DFT results

MgAu<sub>2</sub>O<sub>4</sub> (C2/c), neutral magnesium vacancy, periodic cell with 28 atoms | r²SCAN+D4 | net spin magnetic moment per cell 1.998 μB | highest spin moment of any atom 0.414 μB
(110) LaYAl<sub>2</sub> surface (P4/mmm), 10.3 Å thick film | DFT (LDA) (remark: doubtful: it includes the strain energy of another functional's geometry) | γ<sub>surf</sub> 1.19 J m-2
Mg<sub>2</sub>Zn<sub>4</sub>Se<sub>2</sub>S<sub>3</sub>Te (Cm) | DFT (LDA) (remark: doubtful: it includes the strain energy of another functional's geometry) | E<sub>form</sub> -0.85 eV per atom
(101) Ta<sub>5</sub>W<sub>4</sub>Zn surface (P4/mmm), 12.7 Å thick film | hybrid DFT (HSE06) (remark: doubtful: it includes the strain energy of another functional's geometry) | γ<sub>surf</sub> 3.43 J m-2
TiRu<sub>3</sub>Al<sub>2</sub> (Cmmm) | hybrid DFT (HSE06) | computed bandgap energy 0.00 eV
(100) Y<sub>2</sub>Cu<sub>2</sub>O<sub>5</sub> surface (C2/m), 5.7 Å thick film | MACE-MPA-0 (machine-learned potential) | γ<sub>surf</sub> 0.69 J m-2
Zr<sub>3</sub>MnAl<sub>3</sub>Si<sub>2</sub> (P-62m) | SevenNet-l3i5 (machine-learned potential) | mean atomic volume 16.9 Å3/atom
disilver carbonate (P2<sub>1</sub>/m), substitutional gold impurity at the silver site, site fraction 1/12 | DFT (r2SCAN) | lattice parameter a 3.171 angstrom | unit-cell edge length b 9.651 angstrom | c-axis lattice parameter 4.969 angstrom | ΔV<sub>atom</sub>/V<sub>atom</sub> 1.020 %